First-principles data

According to r2SCAN+rVV10, triclinic C24H35I2NO5 (No. 1) has an average Bader volume of C of 8.5 Å3, an average Bader volume of H of 6.4 Å3, an average Bader volume of O of 15.3 Å3, an average Bader volume of N of 7.3 Å3 and an average Bader volume of I of 49.4 Å3. At the r2SCAN+rVV10 level, CaAgCl4 (I41md) shows an average Bader volume of Ag of 16.6 Å3, an average Bader volume of Ca of 13.2 Å3 and an average Bader volume of Cl of 31.9 Å3. At the r2SCAN meta-GGA level, tetragonal NbFeRh6 (No. 123) shows an average Bader volume of Nb of 11.7 Å3, an average Bader volume of Fe of 10.1 Å3 and an average Bader volume of Rh of 15.0 Å3. According to r2SCAN+rVV10, C17H13ClN4O (P-1) has an average Bader volume of C of 10.1 Å3, an average Bader volume of H of 5.5 Å3, an average Bader volume of O of 18.6 Å3, an average Bader volume of N of 15.7 Å3 and an average Bader volume of Cl of 29.8 Å3. According to r2SCAN meta-GGA, orthorhombic Ni6AsP (No. 38) has an average Bader volume of Ni of 10.3 Å3, an average Bader volume of As of 13.9 Å3 and an average Bader volume of P of 12.6 Å3. According to r2SCAN+rVV10, monoclinic C8H20AuClN4O2 (No. 15) has an average Bader volume of N of 13.6 Å3, an average Bader volume of H of 5.1 Å3, an average Bader volume of Au of 31.8 Å3, an average Bader volume of C of 7.8 Å3, an average Bader volume of O of 16.1 Å3 and an average Bader volume of Cl of 32.8 Å3. At the r2SCAN meta-GGA level, Sr3AuGa3Ge2 (P-62m) shows an average Bader volume of Sr of 18.8 Å3, an average Bader volume of Au of 28.6 Å3, an average Bader volume of Ga of 21.9 Å3 and an average Bader volume of Ge of 30.6 Å3. At the r2SCAN meta-GGA level, tetragonal Ti4CrBi2 (No. 140) shows an average Bader volume of Ti of 12.7 Å3, an average Bader volume of Cr of 19.1 Å3 and an average Bader volume of Bi of 35.7 Å3. According to r2SCAN meta-GGA, K2Hg3IrO6 (C2/m) has an average Bader volume of K of 17.4 Å3, an average Bader volume of Hg of 22.4 Å3, an average Bader volume of Ir of 11.7 Å3 and an average Bader volume of O of 12.5 Å3. According to r2SCAN meta-GGA, monoclinic RbCoRhSe3 (No. 11) has an average Bader volume of Rb of 28.3 Å3, an average Bader volume of Co of 12.6 Å3, an average Bader volume of Rh of 15.6 Å3 and an average Bader volume of Se of 29.3 Å3. At the r2SCAN+rVV10 level, orthorhombic LiTl2AuTe2 (No. 72) shows an average Bader volume of Li of 3.9 Å3, an average Bader volume of Tl of 32.2 Å3, an average Bader volume of Au of 24.0 Å3 and an average Bader volume of Te of 38.3 Å3. According to r2SCAN+U, trigonal KCoRhF6 (No. 149) has an average Bader volume of K of 20.2 Å3, an average Bader volume of Co of 9.4 Å3, an average Bader volume of Rh of 12.1 Å3 and an average Bader volume of F of 15.1 Å3.